* YCoSi (P4/nmm): DFT-r2SCAN maximum atomic magnetic moment μ_max 0.09 μ_B, saturation magnetic polarisation J_s 0.06 T, Fermi-level spin polarization magnitude 22 %, energy of the lowest non-ferromagnetic order relative to the ferromagnetic state 7 meV per magnetic atom
* iron gallium nitride Fe6Ga2N (Fm-3m): DFT-r2SCAN maximum atomic magnetic moment μ_max 2.49 μ_B, saturation magnetic polarisation J_s 0.00 T, Fermi-level spin polarization magnitude 0.00 %, energy of the lowest non-ferromagnetic order relative to the ferromagnetic state -39 meV per magnetic atom